crystal, space group, theory, lowest Γ-point phonon frequency excluding acoustic modes (imaginary reported as negative) [1/cm]
Pt2PdMg4, R-3m, MACE-MPA-0 (machine-learned potential), 67.77
IrIn3O6, R-3, MACE-MPA-0 (machine-learned potential), 93.53
SnSrSe2, P4/mmm, GGA-PBEsol, -50.70
Al6Ga2Rh, P-62m, MACE-MPA-0 (machine-learned potential), 88.81